compound; space group; case; functional; remark; highest Γ-point phonon frequency [1/cm]
CdNaRbF6; P312; -; CHGNet 0.3.0 (machine-learned potential); without LO-TO splitting; 310
Sn4PbSeTe4; I4mm; -; r2SCAN meta-GGA; without LO-TO splitting; 148
GaIrS; Pmn21; -; GGA-PBEsol; without LO-TO splitting; 428
ZrSrAs2O8; C2/m; -; GGA-PBEsol; without LO-TO splitting; 921
BiSr2LiO; P4/mmm; -; SG4; without LO-TO splitting; 275
Au2RbCsO4; Amm2; under 1 GPa pressure; HSE06 hybrid DFT; without LO-TO splitting; 636
tetragonal diplatinum silicide; -; applied [110]–[001] shear of +1.8%; optB88-vdW; without LO-TO splitting; 326
Zn5MoSc2; I4mm; -; GGA-PBEsol; without LO-TO splitting; 282
FePdRhGe; F-43m; -; HSE06 hybrid DFT; "doubtful: the run may have ended in a false, metastable or unconverged electronic or spin state; without LO-TO splitting"; 219
In2CoSc3; P4/mmm; +2.4% equibiaxial strain in (110), other strain components zero; r2SCAN meta-GGA; without LO-TO splitting; 252
TiP2O6F2; P-3m1; biaxially strained by -1.5% in the (0001) plane; r2SCAN+D3(BJ); without LO-TO splitting; 1202
SrAl2S4 (strontium thioaluminate); I422; in the BaAl2S4 lattice; HSE06 hybrid DFT; without LO-TO splitting; 512
Sc4In2AsTe; Cmmm; -; HISS; without LO-TO splitting; 252
SrGaAlSe4; P4/nbm; -; PET-OMat-S (machine-learned potential); without LO-TO splitting; 384
Ta3HfP4; Pm-3m; -; PET-OMAD-S (machine-learned potential); without LO-TO splitting; 382
GaAg2Sr; R-3m; -; GGA-PBEsol; without LO-TO splitting; 175
GaAlNP; P1; -; PET-MAD-S 1.6 (machine-learned potential); without LO-TO splitting; 685
Sc4PAsBi2; P2/m; -; MACE-MPA-0 (machine-learned potential); without LO-TO splitting; 305
PdOsAs; F-43m; -; SOGGA; without LO-TO splitting; 253
Cd2MgO3; P-3m1; -; r2SCAN meta-GGA; without LO-TO splitting; 522
InEu3O; Pm-3m; -; SevenNet-0 (machine-learned potential); without LO-TO splitting; 108
Pt2NbS6; C2/m; -; rVV10; without LO-TO splitting; 328
Ga2InTe2Se; Cm; -; r2SCAN+D3(BJ); without LO-TO splitting; 281
PbPd2Mn; Fm-3m; +2.4% equibiaxial strain in (001), other strain components zero; r2SCAN meta-GGA; without LO-TO splitting; 138
InCoMn2; F-43m; biaxially strained by -1.5% in the (111) plane; CHGNet 0.3.0 (machine-learned potential); "not the ground state; without LO-TO splitting"; 207
Ga2BiSbO8; Cmmm; -; MACE-MPA-0 (machine-learned potential); without LO-TO splitting; 692
Cu4W; R-3m; -; r2SCAN meta-GGA; without LO-TO splitting; 250
Li2RaSiS4; I-42m; -; GGA-PBEsol; without LO-TO splitting; 501
CrInCaF6; P312; -; SevenNet-l3i5 (machine-learned potential); without LO-TO splitting; 478
BaFe2C2; I4/mmm; +1.5% biaxial strain in the (001) plane; MACE-MPA-0 (machine-learned potential); without LO-TO splitting; 552
Ba3PbSn2O9; P-3m1; -; r2SCAN meta-GGA; without LO-TO splitting; 737
MgK2SiS4; I-42m; -; MACE-MPA-0 (machine-learned potential); without LO-TO splitting; 475